formula	space group	method	mean interatomic distance between zirconium and its 14 nearest neighbouring atoms [Å]
orthorhombic PtNb₂Zr	#40	DFT (r2SCAN)	3.058
orthorhombic Zn₂MoTi₂Zr	#65	DFT (r2SCAN)	2.976
HfZrW2Ag2	Imma	DFT (r2SCAN)	3.066